First-principles data

Calculations on the H interstitial (H_i) in orthorhombic GaLiO13Sn2Ta2Zr in C222_1 with a hydrogen-like model (on r2SCAN's band mass) (remark: a hydrogen-like estimate) yield a depth of the donor charge transition level from the CBM of 0.02 eV and an ionisation energy of the defect's deepest level with respect to the closer band edge of 0.02 eV.

Calculations on trigonal BrO9Pb2Sb3 in P-3 with HSE06+D3 yield a cell volume per atom of 16.7 Å³/atom.